DFT results

crystal & space group & method & E_vac − E_F [eV] \\
\hline
Y5ZrN6(10-18) surface & P63/mmc, No. 194 & r2SCAN meta-GGA & 3.11 \\
Ti16Cu11P16S8(0001) surface & P-3m1, No. 164 & r2SCAN meta-GGA & 4.09 \\